## B4 zinc oxide, Cr_Zn center, q = +1, S = 3/2, approximate Cs symmetry
hybrid DFT (HSE06) results
spin population summed over all Cr atoms: 2.78 electrons
spin population summed over all O atoms: 0.18 electrons
spin population summed over all Zn atoms: 0.04 electrons

## anatase titanium dioxide, Cr_Ti center, q = 0, S = 1, near-C2v point group
DD-PBE0 on HSE06 geometries results
spin population summed over all Cr atoms: 1.96 electrons
spin population summed over all O atoms: -0.03 electrons
spin population summed over all Ti atoms: 0.07 electrons